Calculated properties

Q: What does rVV10 give for V2Se (P4/nmm)?
A: The mean density of states in a window of roughly ±0.4 eV centred on EF is 0.846 states/eV per atom.

Task: estimate the DFT (r2SCAN) result for In7PAs6 (R3m) (-1% uniaxial strain along [11-20]).
Answer: strain energy 0.711 meV per atom and stress along the uniaxial loading direction (positive for tension) -0.815 GPa

In experiments on unstrained ZnS (zinc blende, F-43m), the band gap is 3.68 eV (direct, bulk).
Task: estimate the BLYP+D3(BJ) result for zinc-blende ZnS (F-43m) (+6.75% shear strain between [110] and [001]).
Answer: theoretical VBM–CBM gap 1.9 eV

Task: estimate the DFT (PBEsol) result for K6F4BrCl (C2/m).
Answer: transverse wave speed cT in a polycrystalline solid 2.130 km/s and Debye temperature from elastic wave velocities 244.5 K

Q: What does hybrid DFT (HSE06) give for WMo2 (Fd-3m) (on the lattice of WCr2)?
A: The lowest zone-centre optic mode frequency (negative when imaginary) is 131.1 cm⁻¹.

Q: What does SevenNet-l3i5 (machine-learned potential) give for sodium orthotantalate (C2/m)?
A: The mean atomic volume is 12 Å³ per atom.

Q: What does AM05 give for Ni2SeO (Fmmm)?
A: The mean atomic volume is 13 Å³ per atom.

Task: estimate the DFT (r2SCAN) result for Cd3In2GaP3Se3 (Cm).
Answer: electron band mass 0.08 mₑ

Task: estimate the MACE-MPA-0 (machine-learned potential) result for TiNbGe2Si2 (C2) (remark: without LO-TO splitting).
Answer: top zone-centre optical mode 352 cm⁻¹

Q: What does DFT (r2SCAN) give for AlInGa2N2As2 (Pm) (+4.5% biaxial strain in the (001) plane, other dimensions held)?
A: The ⟨dNN⟩ is 2.170 Å, the minimum first-shell distance around Ga is 1.989 Å and the longest center-to-vertex distance in the Ga coordination polyhedron is 2.087 Å.

Task: estimate the hybrid DFT (HSE06) result for BeZnPbTe3 (Cc).
Answer: lowest zone-centre optic mode frequency (negative when imaginary) 29.75 cm⁻¹

Experiment gives unstrained CoSi (FeSi type (B20), P213) a = 4.447 Å (X-ray diffraction). Experiment gives unstrained CoSi (P213) a density of 6.58 g/cm³.
Task: estimate the DFT (r2SCAN) result for ε-cobalt monosilicide (+1.5% uniaxial strain along [111]).
Answer: a 4.393 Å, calculated density 6.817 g/cm^3, ⟨dNN⟩ 2.296 Å, minimum first-shell distance around Co 2.290 Å, longest center-to-vertex distance in the Co coordination polyhedron 2.733 Å and mean strain normal to the load axis -0.396 %

Q: What does vdW-DF2 give for Hf2N2AtBr (C2/c)?
A: The electron band mass is 0.51 mₑ.

Q: What does DFT (PBEsol) give for RuPtAl2 (Pmmm)?
A: The Drude plasma energy ħω_p along the c axis is 4.630 eV, the (ρλ)_avg over directions is 15.77 10⁻¹⁶ Ω m², the (ρλ)_ab is 13.76 10⁻¹⁶ Ω m², the c-axis resistivity–mean free path product is 22.29 10⁻¹⁶ Ω m², the ν_VRH is 0.300 and the aggregate compressional wave velocity VP is 5.696 km/s.

Q: What does DFT (r2SCAN) give for CaLa2Cd3 (P4/mmm) (on the lattice of CaLa2Zn3)?
A: The mean density of states in a window of roughly ±0.2 eV centred on EF is 0.869 states/eV per atom.

Q: What does SevenNet-0 (machine-learned potential) give for La3P2S (C2/m)?
A: The mean atomic volume is 27 Å³ per atom.

Task: estimate the DFT (r2SCAN) result for Cs2HgI (Cmcm) (on the lattice of Cs2HgBr).
Answer: lowest zone-centre optic mode frequency (negative when imaginary) 11.21 cm⁻¹

Q: What does hybrid DFT (HSE06) give for CdAlPSe (R3m) (on the lattice of CdAlAsSe)?
A: The theoretical VBM–CBM gap is 2.1 eV.

Q: What does rev-vdW-DF2 give for Sn3Ge2Si (I-4m2)?
A: The lowest zone-centre optic mode frequency (negative when imaginary) is 48.05 cm⁻¹.

Q: What does MACE-MPA-0+D3(BJ) (machine-learned potential) give for In2Br4ICl (Cm)?
A: The Hill-averaged shear modulus GH is 7.08 GPa, the E_VRH is 17.76 GPa and the ν_VRH is 0.254.

Task: estimate the hybrid DFT (HSE06) result for YSbV2O8 (I-4m2).
Answer: mean atomic volume 13 Å³ per atom

Q: What does DD-RSH-CAM give for NaTaOCl4 (C2) (-2.4% biaxial strain in the (100) plane)?
A: The theoretical VBM–CBM gap is 5.2 eV.

Task: estimate the hybrid DFT (HSE06) result for PtAg3 (Pm-3m) (+3% uniaxial strain along [111]).
Answer: theoretical VBM–CBM gap 0.0 eV

Task: estimate the PBEsol+SOC result for HfNbN2 (P63/mmc) (on the lattice of HfZrN2) (remark: doubtful).
Answer: mean density of states in a window of roughly ±0.2 eV centred on EF 0.583 states/eV per atom

Task: estimate the r2SCAN+D3(BJ) result for ZnAsSe2S (P-1).
Answer: formation energy -0.3 eV/atom

Q: What does hybrid DFT (HSE06) give for ZrPtNi4 (F-43m) (at 7.5 GPa)?
A: The lowest zone-centre optic mode frequency (negative when imaginary) is 136.3 cm⁻¹.

Q: What does r2SCAN+rVV10 give for niobium tetrafluoride (I4/mmm) (+1% uniaxial strain along [100])?
A: The mean density of states in a window of roughly ±0.2 eV centred on EF is 0.421 states/eV per atom, the strain energy is 1.135 meV per atom and the stress along the uniaxial loading direction (positive for tension) is 2.909 GPa.

Q: What does DFT (PBEsol) give for Zr2TaCN (C2) (on the lattice of Zr2VCN)?
A: The electron-phonon resistivity at 300 K is 33 μΩ·cm.

Q: What does optPBE-vdW give for NO2 (P-1) (at 4 GPa)?
A: The theoretical direct gap Eg,dir is 2.068 eV.

Q: What does HISS give for NaBHfO4 (I-4)?
A: The mean atomic volume is 14 Å³ per atom.

Q: What does DFT (r2SCAN) give for Sn7Ge3PbSi (P3m1) (at 4.5 GPa)?
A: The a is 4.335 Å, the cell length c is 21.29 Å, the calculated density is 6.155 g/cm^3, the ⟨dNN⟩ is 2.614 Å, the minimum first-shell distance around Sn is 2.591 Å and the longest center-to-vertex distance in the Sn coordination polyhedron is 2.772 Å.

Task: estimate the PET-OMat-S (machine-learned potential) result for CoPt8 (I4/mmm) (at 10 GPa).
Answer: lowest zone-centre optic mode frequency (negative when imaginary) 95.48 cm⁻¹